Simulation summary

According to ωB97X-D3(BJ), gaseous ZrCl(OMe)3 (name: chlorotrimethoxozirconium) has a Zr-Cl distance of 2.390 Å, a Zr-O distance (center to ligand) of 1.911 Å, a Cl-Zr-O angle of 109 degrees and a O-Zr-O angle of 110 degrees.

According to HSE06-D3(BJ)//r2SCAN+rVV10, the etch step *OH + *OH → *O + H2O(g) (H2O forming from OH and a neighbouring OH; once the site has reacted with 2 HCl) on uncovered MgO (100) crystal face (A_cell = 1.41 nm²) (remark: not checked against measurements; includes a rearrangement after desorption) has a desorption energy of the gaseous product of -0.17 eV.

At the ωB97M-V//ωB97X-D3(BJ) level, the vapor-phase elimination of atomic F from RhF(NH₂) to give Rh(NH₂) (remark: not checked against measurements; a ground state's spin is unsure) shows a bond dissociation energy at 0 K of 4.18 eV.

At the r2SCAN level, an N vacancy near the interface of SiO2 on Si3N4 (1.1 Å into the amorphous SiO2 from interface 1, at a site bonded to 3 Si, Fermi level at the VBM of amorphous Si3N4, against N2 molecules) (remark: one site in one model; probably a metastable form; not checked against measurements) shows a formation energy (charge 0) of 4.21 eV.

According to r2SCAN, magnesium-doped ZrO₂ in the polar Pca2_1 phase, Mg on 3.12% of cation sites with compensating V_O on 1.56% of O sites ((111) layer strained biaxially by +3%, random alloy modelled by a single Zr₃₁MgO₆₃ SQS, no domain walls, long axis as 1 and polarization direction as 3, fluorite taken as the nonpolar reference) (remark: not checked against measurements; the polar phase is strongly distorted) has an elastic constant C44 of 59 GPa, an elastic constant C55 of 12 GPa and an elastic constant C66 of 63 GPa.

According to r2SCAN+rVV10, one Cu adatom on O/W(110) (θ_O = 0.5 ML, 2×1 order, O in threefold hollows) (unreacted adsorbed state) (remark: this method missed its lab check) has a binding energy against the free atom (positive if bound) of 3.19 eV.

At the LDA on r2SCAN+rVV10 geometries level, a free-standing (001) film of 6 cation layers cut from tetragonal (P42/nmc) HfO2 (indexed on a 3.6 × 3.6 × 5.2 Å cell, with 1 HCl taken up on each face per 25 Å² cell) (remark: not checked against measurements; the film left that phase as it relaxed, and what it became depends on the search; sensitive to the arrangement of H) shows a magnitude of the difference between its faces' vacuum levels of 0.25 eV.

At the r2SCAN level, an O atom (bonded to 2 In and 1 Zn; 3.47 Å from the defect) at an O vacancy holding one H (charge +1; as H on metal; the missing O was bonded to 1 In and 3 Zn; nearest metals Zn at 2.0 Å, In at 2.1 Å, Zn at 2.4 Å, Zn at 2.5 Å and Zn at 3.4 Å) in a-InGaZnO (In:Ga:Zn = 3:1:2) (remark: such values missed their lab check; a learned potential made the glass) shows a quadrupole coupling C_Q of ¹⁷O of 5.62 MHz and a field-gradient asymmetry η of 0.24.

At the harmonic transition-state theory on RPBE//rev-vdW-DF2 level, the surface step Al(CH₃)₃* + TaF₅* → Al(CH₃)₃F* + TaF₄* on the aluminum-terminated (110) face of Al₃Ta (remark: further bonds break past the saddle) shows a log10 of the forward rate constant in s⁻¹ (200 °C, per site at unit coverages) of -2.7, a log10 of the forward rate constant in s⁻¹ (300 °C, per site at unit coverages) of 0.3, a log10 of the forward rate constant in s⁻¹ (400 °C, per site at unit coverages) of 2.4 and a log10 of the backward rate constant in s⁻¹ (300 °C, per site at unit coverages) of -6.3.

At the r2SCAN+rVV10 level, Ca-substituted Pbca Hf₀.₅Zr₀.₅O₂ (antipolar orthorhombic), Ca/(all cations) = 3.12%, compensating O vacancy site fraction = 1.56% (coherent with the (001) plane of the polar phase at -1% biaxial strain, in its own most stable orientation, one SQS supercell (Zr₁₆Hf₁₅CaO₆₃)) shows a mean Bader charge of Ca of 1.58 e, a mean Bader charge of Hf of 2.72 e, a mean Bader charge of Zr of 2.69 e and a mean Bader charge of O of -1.36 e.

At the r2SCAN + SOC + Boltzmann transport with a constant mean free path level, rubidium hexabromoantimonate(IV) (Fm3̄m, cubic) (after r2SCAN structural relaxation) (remark: the same calculation in r2SCAN missed its lab check; without dispersion, so weakly bound layers or chains may lie too far apart) shows an apparent carrier density from the size of the mean Hall coefficient at 295 K of 1.05 ×10²² cm⁻³ and a Hall mobility at 295 K per nm of mean free path of 0.912 cm²/(V s).

According to HSE06, an O atom (bonded to 2 Si at 1.62 to 1.63 Å with an angle of 130°; 0.6 Å into the amorphous SiO2 from the interface) in a stack of model of the nitrided SiO₂–4H-SiC(112̄0) interface (remark: one small model of the interface) has an intrinsic-atomic-orbital (IAO) charge of O (ground state) of -0.90 e.

According to PBEsol, ZrO₂ (Pca2₁) doped with Ce at 6.25% of the cation sublattice (ε = -2% (biaxial), (001) film, Zr₃₀Ce₂O₆₄ SQS supercell, uniform P reversal along the tetragonal-mediated path) (remark: not checked against measurements) has a switching barrier of 30.7 meV per formula unit, an energy of the reversed state relative to the start, with the dopants left in place of 2.5 meV per formula unit and a spontaneous polarization (half the charge switched along c) of 57.4 μC/cm².

According to ωB97X-D3(BJ), the gas-phase oxidative addition Pt(CH3)2(cod) + H2O → PtH(CH3)2(cod)(OH) (cod: 1,5-cyclooctadiene) has an activation entropy at 298 K and 1 bar (from separated reactants, singlet path) of -144.3 J/(mol K) and a zero-point contribution to the activation enthalpy (from separated reactants, singlet path) of 1.0 kJ/mol.

According to r2SCAN, the Fᵢ defect in aluminium (Fm3̄m, cubic) (ground-state configuration, F adjacent to 4 Al, F₂ gas as the F reservoir) (remark: not checked against measurements) has a solution energy (without zero-point energy) of -2.15 eV and a solution energy (with zero-point energy) of -2.14 eV.

At the r2SCAN level, As on Si's site in β-Si3N4 (P63/m) (net spin 0 μB at charge +1 and 1 μB at charge 0) (remark: one charge is never the lowest (negative U)) shows a mass-weighted displacement ΔQ between the charge states (+1/0) of 2.03 amu^½ Å and a largest displacement of an atom between the charge states (+1/0) of 0.23 Å.